Simulation summary

When Sr2AlIn3S8 (Pm) is calculated with PET-OMat-S+D3(BJ) (machine-learned potential), the bulk modulus is 38 GPa.
We ran PET-OMAD-S+D3(BJ) (machine-learned potential) on ordered Sc0.75Al0.25N (Pm-3m) and found that its bulk modulus is 221 GPa.
When In2CTe (R3m) is calculated with PET-OMAD-S+D3(BJ) (machine-learned potential), the bulk modulus is 62 GPa.
We ran PET-OMAD-S (machine-learned potential) on In2Al5GaN2As6 (Cm) and found that its bulk modulus is 77 GPa.
We ran MACE-MPA-0+D3(BJ) (machine-learned potential) on ordered Sn0.25Si0.75O2 (Immm) and found that its bulk modulus is 262 GPa.
When CoRhCu2Al8 (P422) is calculated with PET-OMat-S (machine-learned potential), the bulk modulus is 97 GPa.
When VSiC2 (R3m) is calculated with PET-OMat-S (machine-learned potential), the bulk modulus is 196 GPa.
We ran SevenNet-l3i5 (machine-learned potential) on TiGeSi2N4O2 (P1) and found that its bulk modulus is 94 GPa.
We ran LDA on Hf2CN (P4/mmm) and found that its bulk modulus is 289 GPa.
When TaNbP2 (Cm) is calculated with PET-OMAD-S (machine-learned potential), the bulk modulus is 189 GPa.
We ran PBEsol on HfMoN2 (P-6m2) and found that its bulk modulus is 313 GPa.
We ran MACE-MPA-0 (machine-learned potential) on In3GaSb2P2 (Amm2) and found that its bulk modulus is 50 GPa.
When ordered Mg0.5Zn0.5O (P4/mmm) is calculated with MACE-MPA-0 (machine-learned potential), the bulk modulus is 165 GPa.
When Sn2S3Se (R-3m) is calculated with r2SCAN, the bulk modulus is 43 GPa.
When GaAlNAs (P2221) is calculated with PET-OMAD-S (machine-learned potential), the bulk modulus is 105 GPa.
When Zn4SeS3 (P-43m) is calculated with MACE-MPA-0 (machine-learned potential), the bulk modulus is 67 GPa.
We ran SevenNet-0 (machine-learned potential) on RuCoSi2 (P21) and found that its bulk modulus is 193 GPa.
When Mg3Al3Cd (Cm) is calculated with PET-OMat-S (machine-learned potential), the bulk modulus is 47 GPa.
We ran LDA on HfZrC (Pmn21) and found that its bulk modulus is 182 GPa.
We ran GFN1-xTB (tight binding) on AlInGaAs3 (Cc) and found that its bulk modulus is 54 GPa.
We ran PET-OMat-S (machine-learned potential) on Cs2HfTiBr6 (P-3m1) and found that its bulk modulus is 13 GPa.
When As2SSe2 (Cm) is calculated with MACE-MPA-0+D3(BJ) (machine-learned potential), the bulk modulus is 22 GPa.
We ran PBEsol on RuNiGe2 (Pmn21) and found that its bulk modulus is 182 GPa.
We ran PBE on InGaSbP (R3m) and found that its bulk modulus is 51 GPa.